Computed values

## CuPt-ordered InGaSb2 in R3m, (11-20) surface, 8.9 Å film
DFT-PBEsol results
conduction band minimum below the vacuum level: 3.96 eV